Calculated properties

| Crystal | Symmetry | Case | Method | Remark | Largest spin moment on one atom [μB] |
|---|---|---|---|---|---|
| orthorhombic Cr₅Al | #65 | - | DFT-r2SCAN | doubtful | 2.746 |
| monoclinic VSnS₄ | #13 | 2D slab, 2 layers thick | HISS | - | 1.125 |
| orthorhombic ErSeO₃Cl | #62 | - | DFT-PBEsol | - | 2.865 |
| K2NaCrF6 | Fm-3m | - | HISS | - | 2.583 |